Calculated properties

orthorhombic VCo4Ga3 (No. 63), at 5 GPa | PBEsol+DMFT | largest lasting moment of a d shell in the paramagnet 0.331 μB | largest instantaneous moment of a d shell 1.790 μB | mass enhancement of the quasiparticles 1.605